When the (100) surface of AlCu (C2/m) (12.9 Å film) is calculated with LDA, the electron work function is 4.68 eV. We ran PBE0+D3(BJ) on ordered RuGe0.5Si0.5 (100) (No. 4) (9.6 Å film) (remark: doubtful: the run may have ended in a false, metastable or unconverged electronic or spin state) and found that its electron work function is 4.61 eV.